With DFT-r2SCAN, we obtain for orthorhombic Sc2SeS2 (space group Immm) a r2SCAN-BTE κl ∥ a at 300 K of 12.58 W/m-K, a phonon thermal conductivity along b at 300 K from r²SCAN Boltzmann transport calculations of 9.76 W/m-K, a κL,c(300 K) from DFT (r2SCAN) + phonon BTE of 7.47 W/m-K, a phonon mean free path at 50% cumulative lattice thermal conductivity at 300 K (BTE, r2SCAN) of 36.5 nm, an average LTC at 300 K excluding isotope scattering, from r2SCAN Boltzmann transport calculations of 10.09 W/m-K and a proportion of heat-carrying phonon scattering due to four-phonon interactions in an r2SCAN BTE calculation at 300 K of 13.7 %. With DFT-r2SCAN, we obtain for tetragonal Y2BiO2 (yttrium bismuth oxide) (space group I4/mmm) a density of 6.89 g cm⁻³, an energy above the lowest-energy combination of other phases of -62 meV atom⁻¹, an atomization energy per atom of 6.18 eV per atom and a Fermi-level density of states of 0.12 per eV per atom.